First-principles data

Within r2SCAN meta-GGA, hollandite-type BaRu$_6$O$_{12}$ (remark: may be too low, without LO-TO splitting) is found to have a highest phonon frequency ω$_{max}$ of 711 1/cm.
BaAsS$_3$ (space group P2$_1$/c) was studied in r²SCAN+rVV10, where its highest phonon frequency ω$_{max}$ equals 460 1/cm, its highest longitudinal-optic mode frequency at the Brillouin zone centre equals 460 1/cm, its arithmetic mean of the phonon frequencies equals 193 1/cm, its θ$_D$ (from mean phonon frequency) equals 370 K, its largest phonon band gap equals 93 1/cm and its E$_{ZPE}$ equals 35.9 meV atom⁻¹.
HoCoC2 (space group Amm2) was studied in r2SCAN meta-GGA, where its wavenumber shift per unit pressure of the highest-lying mode equals 3.4 cm-1/GPa, its Grüneisen constant of the highest-frequency vibration equals 0.45, its lowest mode gamma of vibrations at 50 cm-1 or higher equals 0.45 and its bulk modulus equals 176 GPa.
Hole-type charge carriers in ThNF (space group R$\bar{3}$m) was studied in HSE06 with spin–orbit coupling, where its peak relaxation-time-normalized power factor at 300 K equals 18 ×10¹⁰ W/(m K² s), its peak relaxation-time-normalized power factor at 600 K equals 35 ×10¹⁰ W/(m K² s) and its peak relaxation-time-normalized power factor at 900 K equals 51 ×10¹⁰ W/(m K² s).
Within r²SCAN+rVV10, NiIn2Se4 (space group P1) (at 600 K) is found to have a frequency below which phonons contribute 50% of κ$_L$ of 33 1/cm and a frequency below which phonons contribute 90% of κ$_L$ of 67 1/cm.
Within r2SCAN meta-GGA, jadeite (NaAlSi$_2$O$_6$) (space group C2/c) is found to have an average frequency weighted by the Na partial VDOS of 214 1/cm, an average frequency weighted by the Al partial VDOS of 403 1/cm, an average frequency weighted by the Si partial VDOS of 602 1/cm and an average frequency weighted by the O partial VDOS of 538 1/cm.
YScGe$_2$O$_7$ (space group C2) was studied in r2SCAN meta-GGA, where its V/N equals 13 Å³/atom.
Within r²SCAN+rVV10, Nb$_2$PS$_{10}$ (space group P2$_1$2$_1$2) (at 300 K) is found to have a lattice thermal conductivity κ$_L$ of 1.3 W/mK, a phonon thermal conductivity of the isotopically pure crystal of 1.4 W/mK, a κ$_L$ at 100 nm grain size of 1.0 W/mK, a lattice component of thermal diffusivity of 0.95 mm²/s, a volumetric heat capacity at constant volume of 1.41 MJ/(m³ K) and a heat-capacity-weighted anharmonic phonon linewidth as a percentage of frequency of 1.0.